{"formula": "rhombohedral AlBiO3", "sg": "R3c, no. 161", "xc": "DD-RSH-CAM with spin-orbit coupling", "computed energy gap [eV]": 4.24}
{"formula": "CuLiP", "sg": "P4/nmm, no. 129", "xc": "r2SCAN", "total magnetic moment per atom [Bohr magnetons per atom]": 0.00}